According to PW91, NbMo (R-3m) has a D(E) averaged from about 0.2 eV below to about 0.2 eV above E_F of 0.886 states/eV per atom.

At the PBE level, WC-type VN (P-6m2) (remark: doubtful) shows a D(E) averaged from about 0.2 eV below to about 0.2 eV above E_F of 0.157 states/eV per atom.